We ran DFT (PBEsol) on cubic AuCs2Cl (Fm-3m, #225) (remark: doubtful) and found that its directionally averaged hole effective mass (harmonic mean) is 1.732 m_0.
We ran DFT (PBEsol) on orthorhombic GaMgLiO3 (Imm2, #44) (remark: doubtful) and found that its directionally averaged hole effective mass (harmonic mean) is 1.561 m_0.
When orthorhombic Al2GaP2Sb (Imm2, #44) is calculated with TASK, the directionally averaged hole effective mass (harmonic mean) is 0.279 m_0.
When tetragonal ordered Ga0.25Al0.75As0.5Sb0.5 (P-4m2, #115) is calculated with SCAN, the directionally averaged hole effective mass (harmonic mean) is 0.177 m_0.
When tetragonal ordered SrS0.25Se0.75 (P4/mmm, #123) is calculated with DFT (LDA), the directionally averaged hole effective mass (harmonic mean) is 0.402 m_0.
We ran r²SCAN+rVV10 on monoclinic ordered Ga0.6In0.4P0.8Sb0.2 (Cm, #8) and found that its directionally averaged hole effective mass (harmonic mean) is 0.171 m_0.
When trigonal TiSiC2 (P3m1, #156) is calculated with WC, the directionally averaged hole effective mass (harmonic mean) is 0.338 m_0.
We ran EV93 on Cd2InPN4 (Pmn21) and found that its directionally averaged hole effective mass (harmonic mean) is 1.130 m_0.
When hexagonal CaSr2I6 (P-62m, #189) is calculated with r²SCAN+D3(BJ)-ATM (remark: doubtful), the directionally averaged hole effective mass (harmonic mean) is 0.853 m_0.
We ran DFT (PBEsol) on monoclinic Ca2BaC3N6 (C2/m, #12) and found that its directionally averaged hole effective mass (harmonic mean) is 0.915 m_0, its polycrystalline shear modulus in the Voigt-Reuss-Hill approximation is 16.77 GPa, its Young's modulus (Voigt–Reuss–Hill average) is 46.37 GPa, its ω_max(Γ) of the simulation cell is 2053 cm^-1, its excess enthalpy over a mechanical mixture of R-3m CaCN2 and R-3m BaCN2 is 11.76 meV atom⁻¹ and its ν_VRH is 0.382.
When Na3TaSSe3 (R3m) is calculated with DFT (PBEsol) (remark: doubtful), the directionally averaged hole effective mass (harmonic mean) is 3.938 m_0.
We ran DFT (PBEsol) on Li2RaSnSe4 (I-42m) and found that its directionally averaged hole effective mass (harmonic mean) is 0.727 m_0, its polycrystalline shear modulus in the Voigt-Reuss-Hill approximation is 16.15 GPa, its Young's modulus (Voigt–Reuss–Hill average) is 41.79 GPa, its elastic constant C11 is 59.45 GPa, its elastic constant C12 is 29.14 GPa and its elastic constant C13 is 22.73 GPa.
When monoclinic Sc2YLaGe2O10 (C2, #5) is calculated with r²SCAN+D3(BJ)-ATM, the directionally averaged hole effective mass (harmonic mean) is 1.147 m_0.
When cubic Mg7CaSe8 (F-43m, #216) is calculated with DFT (PBEsol) (remark: doubtful), the directionally averaged hole effective mass (harmonic mean) is 0.755 m_0.
We ran DFT (LDA) on rhombohedral KN3 (R-3m, #166) and found that its directionally averaged hole effective mass (harmonic mean) is 1.895 m_0.
When LaInSe2 (R3m) is calculated with DFT (PBEsol), the directionally averaged hole effective mass (harmonic mean) is 0.290 m_0, the polycrystalline shear modulus in the Voigt-Reuss-Hill approximation is 14.17 GPa, the Young's modulus (Voigt–Reuss–Hill average) is 37.60 GPa, the elastic constant C11 is 57.72 GPa and the elastic constant C12 is 28.07 GPa.